We ran r2SCAN and r2SCAN+rVV10 on BaLaGaS4 (space group P21/m) (remark: has imaginary modes) and found that its ion-clamped dielectric constant is 5.33, its optical refractive index is 2.31, its birefringence is 0.096, its optical reflectivity at photon energies below E_g is 0.156, its electronic polarizability is 25.3 Å³ per formula unit and its highest infrared-active longitudinal optical mode frequency is 396 cm⁻¹.

We ran r²SCAN on Cu3FeS4 (copper iron sulfide) (space group #215) (for T = 300 K) and found that its size of cubic forces relative to harmonic forces in per cent for classical thermal motion is 24, its four-phonon percentage of the total scattering rate of heat-carrying phonons is 25 and its Wigner coherence term as a percentage of total κ_L is 1.

We ran r2SCAN with spin–orbit coupling on Li4Ba3Sb4 (space group Immm) (remark: The undoped crystal's own electrons and holes change the coefficient by 10 μV/K or more up to 10²⁰ per cm³ at 300 K, up to 10²⁰ at 600 K and up to 10²⁰ at 900 K, and the second set's often at heavier doping and lower temperature too. Those values, of which some even have their sign reversed, hang on the overlap, and on giving electrons and holes the same relaxation time. r2SCAN can close a real gap. HSE06 gives these bands a gap of 0.02 eV) and found that its intrinsic electron or hole concentration at 300 K is 7.1e+19 per cm³, its intrinsic electron or hole concentration at 600 K is 1.1e+20 per cm³ and its intrinsic electron or hole concentration at 900 K is 1.6e+20 per cm³.

When Ba3SrMo4O16 (space group P1) is calculated with r²SCAN, the static dielectric constant is 9.5.